aniline on the bare ZrN(100) surface, molecularly adsorbed at 0.73 per nm² by rev-vdW-DF2 -> min. d(N–Zr), adsorbate N to surface Zr 2.51 Å
SiMe3(NMe2) adsorbed on bare monoclinic ZrO2(001), molecularly adsorbed at 0.93 per nm² by r²SCAN+rVV10 (remark: the surface is metastable, as it has a lower form; a bond of the surface opens) -> min. d(N–Zr), adsorbate N to surface Zr 2.43 Å, largest Si-N bond length change, adsorbed minus free molecule 0.095 Å, largest C-N bond length change, adsorbed minus free molecule 0.040 Å, largest Si-C bond length change, adsorbed minus free molecule -0.023 Å